Simulation summary

Within LDA, BiAl2As (space group P-4m2, No. 115) (remark: without LO-TO splitting) is found to have an ω_max(Γ) of 346 cm-1.
MoZrN2 (space group P-6m2, No. 187) was studied in PET-MAD-S 1.6 (machine-learned potential) (remark: without LO-TO splitting), where its ω_max(Γ) equals 626 cm-1.